Calculated properties

r2SCAN meta-GGA run on SrNF (C2/m) finished: gap slope with pressure = -10.8 meV/GPa, theoretical gap slope with log volume = 0.75 eV, theoretical least direct gap slope with log volume = 0.01 eV, log moment slope with log volume = 0.51, hydrostatic bulk modulus = 69.2 GPa
r²SCAN+rVV10 run on Rb2 S5 Si2 (C2/c) finished: gap slope with pressure = -30.3 meV/GPa, theoretical gap slope with log volume = 0.52 eV, theoretical least direct gap slope with log volume = 0.52 eV, hydrostatic bulk modulus = 17.3 GPa